Relaxed structures from a DFT study of C on P's site at the P core of the 30° Shockley partial in GaP (F-43m)

They can include metastable forms and reference structures, such as a clean host or a free molecule. Learned potentials proposed many of the starting structures, and made any amorphous part.

The defect in the dipole's cell (CGa288P287, charge -2, net moment 1 μB), relaxed in r2SCAN:
576
Lattice="20.6184 -18.908 0.9328 19.5518 18.908 -0.8187 0 0 15.4207" pbc="T T T"
P 12.016 9.041 -0.347
Ga 27.633 9.854 -0.273
P 16.517 5.866 -0.178
Ga 25.442 6.682 -0.196
P 18.735 9.022 -0.157
P 25.42 9.04 -0.199
Ga 14.259 9.819 -0.226
P 14.286 12.188 -0.198
Ga 16.552 3.493 -0.116
Ga 23.281 3.531 -0.094
P 23.224 5.891 -0.146
Ga 18.747 6.657 -0.146
Ga 20.963 9.81 -0.149
P 20.971 12.172 -0.114
Ga 16.528 12.969 -0.125
Ga 23.195 12.961 -0.14
P 23.219 15.32 -0.066
Ga 14.312 0.27 0.046
P 16.59 15.331 -0.04
Ga 18.832 16.133 -0.013
C 12.454 -0.44 0.125
Ga 25.824 -2.748 0.227
Ga 12.494 -2.47 0.244
P 28.17 -6.673 0.387
Ga 10.344 -6 0.449
P 30.426 -3.448 0.387
Ga 30.409 -5.837 0.479
P 10.414 -3.685 0.452
P 8.093 -6.712 0.575
Ga 5.88 -2.789 0.698
Ga 32.695 -2.701 0.827
P 5.931 -0.415 0.851
Ga 3.78 0.419 0.942
P 39.627 -0.406 1.068
Ga 37.431 0.399 1.123
P 32.868 -0.353 1.229
P 4.068 2.771 1.162
Ga 6.349 3.529 1.23
P 6.392 5.898 1.325
Ga 33.165 3.607 1.443
P 33.201 5.956 1.479
Ga 8.652 6.648 1.495
P 9.264 -0.605 1.623
P 11.005 2.632 1.595
P 30.952 2.889 1.609
Ga 28.759 6.738 1.61
P 28.747 9.082 1.632
Ga 10.896 9.855 1.556
Ga 11.473 0.253 1.734
Ga 13.203 3.515 1.71
P 13.161 5.884 1.653
P 26.559 5.905 1.723
Ga 15.395 6.667 1.732
P 15.386 9.034 1.714
Ga 24.303 9.817 1.737
P 17.714 2.74 1.831
P 24.403 2.748 1.838
Ga 19.933 3.524 1.843
Ga 26.611 3.543 1.775
P 19.88 5.884 1.789
Ga 22.103 6.67 1.781
P 22.081 9.029 1.773
Ga 17.62 9.817 1.768
P 17.638 12.18 1.804
P 24.303 12.172 1.769
Ga 19.87 12.969 1.824
P 28.885 -0.39 1.881
Ga 24.527 0.388 1.935
P 19.92 15.331 1.905
Ga 22.15 16.131 1.889
P 15.609 -0.404 1.97
P 22.316 -0.403 1.97
Ga 17.814 0.382 1.957
P 18.009 -16.139 2.123
Ga 20.235 -15.342 2.093
P 20.229 -3.543 2.104
Ga 15.759 -2.75 2.127
Ga 22.45 -2.761 2.107
P 20.297 -12.981 2.167
Ga 15.863 -12.173 2.222
Ga 22.531 -12.197 2.179
P 15.866 -9.817 2.243
P 22.551 -9.834 2.204
Ga 24.789 -9.054 2.249
Ga 18.088 -9.038 2.202
P 18.065 -6.682 2.184
P 24.778 -6.69 2.22
Ga 13.604 -5.867 2.232
Ga 20.287 -5.9 2.17
P 13.548 -3.509 2.15
P 26.972 -3.537 2.197
Ga 29.204 -2.709 2.238
Ga 30.938 0.63 2.241
Ga 27.015 -5.9 2.289
Ga 9.213 -2.888 2.294
P 29.283 -9.872 2.39
Ga 11.425 -9.066 2.364
P 11.416 -6.725 2.386
P 31.534 -6.668 2.442
Ga 6.969 -5.949 2.516
P 6.988 -3.604 2.572
Ga 33.786 -5.913 2.652
P 33.839 -3.548 2.736
Ga 7.257 0.371 2.657
Ga 36.105 -2.776 2.829
P 2.723 -0.407 2.862
Ga 0.532 0.404 2.919
P 36.335 -0.416 3.034
Ga 34.143 0.365 3.13
P 7.517 2.7 3.144
P 34.248 2.756 3.328
P 9.785 5.811 3.444
Ga 32.097 6.734 3.426
Ga 9.816 3.403 3.454
Ga 29.885 3.702 3.548
P 29.858 6.025 3.54
P 12.017 9.039 3.509
Ga 12.015 6.654 3.554
Ga 14.258 9.823 3.63
Ga 27.635 9.845 3.579
P 14.353 2.734 3.687
P 27.725 2.76 3.696
Ga 16.577 3.523 3.74
P 16.528 5.887 3.677
P 23.227 5.891 3.707
Ga 18.758 6.669 3.71
Ga 25.444 6.686 3.656
P 18.742 9.032 3.697
P 25.419 9.042 3.655
Ga 20.971 9.82 3.705
P 14.28 12.194 3.659
P 20.985 12.182 3.739
Ga 16.523 12.97 3.734
Ga 23.212 12.974 3.713
Ga 27.797 0.376 3.824
P 21.066 2.743 3.781
Ga 23.28 3.53 3.759
P 16.579 15.333 3.825
P 23.263 15.336 3.783
Ga 18.821 16.132 3.847
P 12.287 -0.422 3.908
P 18.973 -0.399 3.892
P 25.602 -0.405 3.901
Ga 14.499 0.37 3.895
Ga 21.183 0.384 3.882
P 21.335 -16.136 4.014
Ga 23.581 -15.345 4.028
P 16.893 -3.545 4.049
Ga 19.1 -2.755 4.019
Ga 16.904 -15.343 4.068
P 16.961 -12.978 4.134
P 23.645 -12.981 4.108
Ga 19.186 -12.192 4.102
P 19.199 -9.83 4.127
Ga 21.428 -9.048 4.128
P 21.41 -6.688 4.107
Ga 16.945 -5.897 4.112
Ga 23.642 -5.908 4.133
P 23.585 -3.549 4.058
Ga 12.462 -2.764 4.1
Ga 25.814 -2.756 4.091
Ga 25.894 -12.209 4.175
P 25.919 -9.837 4.189
Ga 14.753 -9.024 4.176
P 14.725 -6.669 4.155
P 28.173 -6.672 4.242
P 30.44 -3.445 4.238
P 12.545 -9.833 4.268
Ga 28.166 -9.055 4.292
Ga 10.28 -5.903 4.301
Ga 30.414 -5.836 4.333
P 10.25 -3.54 4.296
P 8.071 -6.714 4.43
Ga 5.945 -2.779 4.545
P 6.161 -0.413 4.639
Ga 32.731 -2.732 4.67
Ga 3.936 0.393 4.749
Ga 31.005 0.627 4.723
P 39.583 -0.406 4.94
Ga 37.384 0.401 5.006
P 4.097 2.758 5.005
P 33.056 -0.411 5.076
Ga 6.369 3.512 5.073
P 6.403 5.886 5.167
Ga 33.184 3.614 5.277
P 33.207 5.962 5.333
Ga 8.659 6.637 5.341
P 30.987 2.874 5.426
Ga 10.897 9.854 5.411
P 10.966 2.682 5.48
P 13.158 5.877 5.512
Ga 28.753 6.746 5.491
P 28.742 9.087 5.498
Ga 13.202 3.503 5.583
Ga 26.602 3.547 5.611
P 19.884 5.888 5.644
P 26.554 5.908 5.579
Ga 15.394 6.667 5.589
Ga 22.107 6.671 5.635
P 15.386 9.034 5.568
P 22.081 9.03 5.629
Ga 17.622 9.817 5.622
Ga 24.302 9.815 5.594
P 24.298 12.169 5.629
P 29.06 -0.34 5.727
P 17.723 2.745 5.687
P 24.394 2.747 5.693
Ga 19.942 3.527 5.7
P 17.643 12.18 5.656
Ga 19.876 12.971 5.675
Ga 22.167 16.137 5.731
P 15.658 -0.402 5.83
P 22.289 -0.405 5.835
Ga 17.857 0.386 5.809
Ga 24.492 0.387 5.812
P 19.933 15.333 5.751
Ga 11.165 0.344 5.858
P 17.999 -16.137 5.982
Ga 20.229 -15.342 5.952
P 20.295 -12.98 6.023
Ga 22.53 -12.193 6.036
P 18.061 -6.682 6.043
Ga 20.283 -5.9 6.027
P 13.565 -3.554 6.035
P 20.224 -3.543 5.962
P 26.994 -3.521 6.05
Ga 15.767 -2.758 5.966
Ga 22.445 -2.761 5.965
Ga 15.867 -12.167 6.074
P 15.864 -9.811 6.098
P 22.552 -9.83 6.059
Ga 24.792 -9.05 6.105
Ga 18.087 -9.037 6.06
P 24.786 -6.684 6.075
Ga 13.612 -5.905 6.096
Ga 27.026 -5.89 6.143
Ga 29.232 -2.678 6.086
P 29.287 -9.88 6.241
Ga 11.419 -9.061 6.198
P 11.405 -6.718 6.197
P 31.532 -6.669 6.299
Ga 9.181 -2.85 6.311
Ga 6.962 -5.95 6.382
Ga 33.783 -5.911 6.516
P 6.97 -3.61 6.457
P 33.828 -3.545 6.614
Ga 36.09 -2.765 6.695
P 2.776 -0.4 6.662
Ga 0.575 0.401 6.734
Ga 7.15 0.378 6.674
P 9.231 -0.581 6.763
P 36.268 -0.4 6.928
Ga 34.059 0.424 7.049
P 7.478 2.721 7.023
P 34.236 2.789 7.193
Ga 9.776 3.43 7.344
P 9.775 5.827 7.313
Ga 32.088 6.735 7.279
Ga 29.89 3.597 7.383
P 29.872 5.954 7.386
Ga 12.013 6.655 7.413
P 12.017 9.04 7.365
Ga 27.623 9.846 7.437
P 27.706 2.775 7.541
P 16.531 5.892 7.533
Ga 25.439 6.678 7.514
P 25.413 9.035 7.512
Ga 14.261 9.82 7.485
P 14.288 12.189 7.512
Ga 27.871 0.421 7.618
P 14.365 2.734 7.55
P 21.066 2.742 7.641
Ga 16.585 3.529 7.596
Ga 23.28 3.53 7.617
P 23.222 5.889 7.565
Ga 18.76 6.672 7.565
P 18.741 9.033 7.554
Ga 20.969 9.819 7.561
P 20.977 12.179 7.596
Ga 16.531 12.97 7.585
Ga 23.201 12.971 7.57
P 23.236 15.329 7.643
P 25.656 -0.393 7.728
P 16.596 15.332 7.67
Ga 18.84 16.133 7.696
P 12.398 -0.418 7.806
P 18.961 -0.399 7.768
Ga 14.569 0.376 7.759
Ga 21.171 0.383 7.752
P 21.348 -16.139 7.86
Ga 23.594 -15.351 7.873
Ga 16.904 -15.337 7.929
P 16.879 -3.541 7.907
P 23.593 -3.542 7.91
Ga 19.093 -2.756 7.878
Ga 25.823 -2.747 7.938
P 16.96 -12.972 7.991
P 23.652 -12.986 7.956
Ga 19.186 -12.191 7.959
Ga 25.902 -12.22 8.023
P 19.201 -9.829 7.983
P 25.921 -9.846 8.041
Ga 14.746 -9.036 8.038
Ga 21.43 -9.046 7.983
P 14.719 -6.682 8.027
P 21.413 -6.685 7.961
Ga 16.937 -5.897 7.969
Ga 23.645 -5.904 7.985
Ga 12.46 -2.775 7.971
P 12.527 -9.82 8.123
Ga 28.167 -9.064 8.146
P 28.171 -6.679 8.097
P 30.426 -3.45 8.098
Ga 10.316 -6.005 8.165
Ga 30.409 -5.839 8.19
P 10.311 -3.696 8.169
P 8.074 -6.725 8.287
Ga 5.901 -2.765 8.411
Ga 32.695 -2.702 8.537
P 5.983 -0.398 8.575
Ga 3.82 0.405 8.641
P 39.644 -0.405 8.775
Ga 37.442 0.398 8.831
P 32.868 -0.354 8.94
P 4.074 2.765 8.872
Ga 6.352 3.522 8.945
P 6.394 5.893 9.035
Ga 33.164 3.609 9.152
P 33.2 5.957 9.188
Ga 8.654 6.637 9.214
P 10.982 2.678 9.345
P 30.952 2.89 9.319
Ga 28.758 6.737 9.321
P 28.744 9.081 9.343
Ga 10.897 9.852 9.268
Ga 13.205 3.509 9.446
P 13.16 5.881 9.368
P 26.558 5.904 9.434
Ga 15.395 6.669 9.447
P 15.386 9.036 9.426
Ga 24.301 9.816 9.449
P 17.717 2.744 9.547
P 24.401 2.747 9.549
Ga 26.61 3.542 9.486
P 19.882 5.886 9.501
Ga 22.104 6.67 9.493
P 22.079 9.029 9.485
Ga 17.621 9.818 9.479
P 17.64 12.182 9.515
P 24.297 12.17 9.482
Ga 19.872 12.971 9.534
P 9.153 -0.591 9.574
P 28.885 -0.39 9.59
Ga 24.523 0.387 9.647
Ga 19.937 3.526 9.557
P 19.926 15.333 9.615
Ga 22.159 16.134 9.597
P 15.639 -0.4 9.729
P 22.311 -0.403 9.685
Ga 11.25 0.34 9.74
Ga 17.843 0.386 9.693
P 18.013 -16.139 9.831
Ga 20.24 -15.345 9.802
P 20.229 -3.541 9.815
Ga 15.762 -2.756 9.835
Ga 22.45 -2.76 9.817
P 20.3 -12.982 9.875
Ga 15.862 -12.17 9.934
Ga 22.534 -12.2 9.887
P 22.552 -9.836 9.912
Ga 18.086 -9.038 9.913
P 18.063 -6.682 9.896
P 24.779 -6.692 9.928
Ga 20.285 -5.899 9.881
P 13.558 -3.549 9.911
P 26.972 -3.538 9.906
Ga 29.203 -2.709 9.947
Ga 30.938 0.63 9.95
P 15.863 -9.813 9.958
Ga 24.79 -9.057 9.956
Ga 13.607 -5.901 9.967
Ga 27.016 -5.902 9.997
P 29.285 -9.88 10.103
Ga 11.418 -9.059 10.079
P 11.402 -6.715 10.105
Ga 9.186 -2.846 10.075
P 31.535 -6.67 10.152
Ga 6.961 -5.95 10.232
P 6.976 -3.609 10.295
Ga 33.787 -5.913 10.362
P 33.84 -3.549 10.446
Ga 36.107 -2.777 10.538
Ga 7.249 0.37 10.488
P 2.748 -0.404 10.573
Ga 0.55 0.401 10.627
P 36.339 -0.416 10.74
Ga 34.146 0.364 10.837
P 7.499 2.714 10.88
P 34.249 2.756 11.036
Ga 32.097 6.733 11.135
Ga 9.799 3.395 11.226
P 9.781 5.807 11.178
P 29.858 6.025 11.25
P 12.016 9.036 11.221
Ga 29.885 3.702 11.258
Ga 12.011 6.65 11.272
Ga 14.257 9.821 11.343
Ga 27.634 9.842 11.291
P 14.345 2.728 11.415
P 27.726 2.76 11.406
P 16.525 5.884 11.389
P 23.226 5.89 11.419
Ga 18.754 6.667 11.422
Ga 25.444 6.684 11.367
P 18.74 9.03 11.409
P 25.418 9.04 11.366
Ga 20.968 9.818 11.417
P 14.28 12.193 11.37
Ga 16.523 12.97 11.445
Ga 23.208 12.972 11.426
Ga 27.798 0.376 11.534
P 21.066 2.742 11.495
Ga 16.571 3.519 11.456
Ga 23.28 3.529 11.471
P 20.981 12.18 11.451
P 16.579 15.332 11.535
P 23.255 15.334 11.501
P 18.973 -0.399 11.629
P 25.602 -0.405 11.611
Ga 14.48 0.365 11.649
Ga 21.183 0.384 11.603
Ga 18.82 16.132 11.556
P 21.338 -16.138 11.724
Ga 23.583 -15.347 11.735
Ga 19.101 -2.755 11.732
Ga 16.905 -15.344 11.776
P 16.963 -12.979 11.843
P 23.647 -12.983 11.818
Ga 19.187 -12.193 11.811
P 19.2 -9.831 11.837
Ga 21.429 -9.049 11.836
P 21.411 -6.688 11.816
Ga 16.945 -5.896 11.824
Ga 23.642 -5.909 11.841
P 16.893 -3.544 11.76
P 23.586 -3.55 11.768
Ga 12.453 -2.758 11.847
Ga 25.814 -2.757 11.8
P 12.26 -0.415 11.788
Ga 25.894 -12.208 11.883
P 25.919 -9.836 11.898
Ga 14.752 -9.023 11.898
P 14.725 -6.667 11.893
P 30.44 -3.445 11.948
P 12.545 -9.834 11.977
Ga 28.165 -9.054 12.001
P 28.173 -6.671 11.951
Ga 10.274 -5.897 12.036
Ga 30.414 -5.835 12.042
P 8.068 -6.719 12.142
P 10.239 -3.532 12.057
Ga 5.937 -2.787 12.264
Ga 32.731 -2.732 12.379
P 6.129 -0.421 12.419
Ga 31.006 0.627 12.432
Ga 3.916 0.396 12.494
P 39.586 -0.406 12.645
Ga 37.385 0.4 12.713
P 4.088 2.763 12.722
P 33.057 -0.411 12.784
Ga 6.355 3.531 12.789
P 6.396 5.901 12.884
Ga 33.185 3.612 12.986
P 33.209 5.959 13.041
P 30.988 2.873 13.135
Ga 8.653 6.651 13.059
Ga 10.896 9.857 13.121
P 10.97 2.575 13.241
P 13.147 5.862 13.224
Ga 28.754 6.745 13.202
P 28.746 9.087 13.208
Ga 13.174 3.483 13.315
Ga 26.603 3.547 13.322
P 26.555 5.908 13.289
Ga 15.384 6.655 13.303
Ga 22.103 6.668 13.347
P 15.381 9.025 13.28
P 22.078 9.026 13.34
Ga 17.617 9.81 13.334
Ga 24.3 9.811 13.305
P 24.295 12.165 13.341
P 29.062 -0.34 13.437
P 17.717 2.74 13.4
P 24.396 2.747 13.404
Ga 19.936 3.523 13.412
P 19.881 5.883 13.355
P 17.639 12.175 13.367
Ga 19.871 12.967 13.386
Ga 22.153 16.135 13.443
P 22.295 -0.406 13.549
Ga 17.824 0.383 13.541
Ga 24.496 0.387 13.524
P 19.924 15.33 13.463
P 15.619 -0.4 13.584
P 17.999 -16.138 13.691
Ga 20.229 -15.343 13.66
P 20.295 -12.98 13.732
Ga 22.529 -12.193 13.744
Ga 20.286 -5.901 13.737
P 20.226 -3.544 13.673
Ga 22.446 -2.763 13.675
Ga 15.763 -2.749 13.671
Ga 15.869 -12.17 13.785
P 15.868 -9.815 13.811
P 22.552 -9.83 13.768
Ga 18.089 -9.037 13.769
Ga 24.791 -9.049 13.814
P 18.064 -6.681 13.753
P 24.786 -6.683 13.784
Ga 13.605 -5.868 13.829
P 13.556 -3.51 13.784
P 26.994 -3.52 13.759
Ga 29.232 -2.677 13.796
Ga 11.424 -9.067 13.909
P 11.416 -6.727 13.909
Ga 27.026 -5.888 13.852
P 29.284 -9.87 13.954
P 31.531 -6.667 14.009
Ga 11.374 0.235 13.965
Ga 6.96 -5.964 14.095
Ga 9.174 -2.883 14.098
Ga 33.782 -5.91 14.227
P 6.96 -3.624 14.175
P 33.827 -3.545 14.324
Ga 36.089 -2.765 14.405
P 2.747 -0.401 14.388
Ga 7.111 0.401 14.425
Ga 0.553 0.403 14.451
P 36.267 -0.4 14.635
P 7.478 2.737 14.732
P 9.188 -0.598 14.788
Ga 34.057 0.423 14.758
P 34.235 2.789 14.903
P 9.773 5.832 15.021
Ga 32.092 6.729 14.988
Ga 9.797 3.437 15.051
Ga 29.891 3.596 15.093
P 29.874 5.953 15.096
Ga 12.01 6.658 15.121
Ga 27.874 0.421 15.329
P 14.336 2.677 15.256
P 27.707 2.775 15.252
P 25.66 -0.393 15.438
P 21.067 2.742 15.35
P 18.964 -0.402 15.476
Ga 21.171 0.383 15.461
P 21.34 -16.137 15.573
Ga 16.903 -15.339 15.638
Ga 23.584 -15.345 15.585
P 16.879 -3.538 15.616
P 23.594 -3.543 15.621
Ga 19.09 -2.758 15.587
P 16.961 -12.975 15.701
P 23.646 -12.982 15.668
Ga 19.186 -12.191 15.668
Ga 25.895 -12.212 15.737
P 19.202 -9.83 15.693
Ga 14.748 -9.034 15.747
Ga 21.431 -9.046 15.693
P 14.725 -6.679 15.735
P 21.415 -6.685 15.672
Ga 16.941 -5.891 15.678
Ga 23.646 -5.904 15.696
P 12.533 -9.828 15.832
P 25.919 -9.84 15.754
Ga 28.164 -9.055 15.856
